Calculated properties

perovskite CaHfS3
functional: r2SCAN, without spin-orbit coupling, over all directions
electron effective mass m*: 0.57 m0

triclinic MoSb14O24 in P1
functional: r²SCAN
electron effective mass m*: 4.26 m0

cubic Y3In5O12 in Ia-3d
functional: r2SCAN, without spin-orbit coupling, over all directions
electron effective mass m*: 0.32 m0

monoclinic YMoN3 in C2/c
functional: HSE06 with spin-orbit coupling where it matters, over all directions
electron effective mass m*: 1.55 m0

HgGa4As4S in R3m
functional: r2SCAN+rVV10, without spin-orbit coupling, over all directions
electron effective mass m*: 0.06 m0

orthorhombic Ba2YInSe5 in Cmc21
functional: HSE06 with spin-orbit coupling where it matters, over all directions
electron effective mass m*: 0.26 m0

rhombohedral ordered Hg0.5Zn0.5O in R-3m
functional: HSE06 with spin-orbit coupling where it matters, over all directions
electron effective mass m*: 0.38 m0

tetragonal AgInSnSe4 in I-4
functional: HSE06 with spin-orbit coupling where it matters, over all directions
electron effective mass m*: 0.16 m0

tetragonal AgGaSnSe4 in I-4
functional: HSE06 with spin-orbit coupling where it matters, over all directions
electron effective mass m*: 0.19 m0

rhombohedral Y2(CN2)3 in R-3c
functional: r2SCAN, over all directions
electron effective mass m*: 1.67 m0

Ag2CdSiS4 in Pmn21
functional: HSE06 with spin-orbit coupling where it matters, over all directions
electron effective mass m*: 0.24 m0

orthorhombic Zn2BeO3 in Cmc21
functional: HSE06 with spin-orbit coupling where it matters, over all directions
electron effective mass m*: 0.35 m0

rhombohedral ordered InSe0.75S0.25 in R3m, carriers: electrons
functional: HSE06 without spin-orbit coupling, over all directions
electron effective mass m*: 0.15 m0

Zr3N4 in Pnma
functional: r²SCAN
electron effective mass m*: 1.52 m0

monoclinic MgHg2Te3 in Cc
functional: r2SCAN+rVV10, without spin-orbit coupling, over all directions
electron effective mass m*: 0.08 m0

Cu2BeSiS4 in I-42m
functional: HSE06 with spin-orbit coupling where it matters, over all directions
electron effective mass m*: 0.58 m0

erniggliite (Tl2SnAs2S6)
functional: HSE06 with spin-orbit coupling where it matters
electron effective mass m*: 0.36 m0

HgGa2Se3 in P21/m
functional: HSE06 with spin-orbit coupling where it matters, over all directions
electron effective mass m*: 0.40 m0

cubic Rb2GeF6
functional: r²SCAN
electron effective mass m*: 0.62 m0

rhombohedral NaInSe2 in R-3m
functional: r2SCAN+rVV10, without spin-orbit coupling, over all directions
electron effective mass m*: 0.36 m0